## wurtzite GaN [P63mc], Si on Ga's site next to a vacancy of Ga, charge +1, spin 3/2, about C1 symmetry, nucleus: Ga with 4 N at 1.93 to 1.94 Å, 1.94 Å from the atom with the most spin
PBEsol on HSE06 geometries results
remark: a state with opposed spins is lower; the ground state is unsure; the isotropic part lacks core polarization
gallium-69 contact hyperfine constant: -29.3 MHz
Ga-69 dipolar hyperfine constant A_dip (A∥ = A_iso + 2A_dip): 1.11 MHz